Computed values

Li2SnGeTe4 (Fmm2) | PBEsol (remark: doubtful: it relaxed to a cell whose proportions differ from the given one's by over 8%) | elastic Debye temperature: 148.7 K
monoclinic Li2Al2SeS3 (C2) | PBEsol | elastic Debye temperature: 347.8 K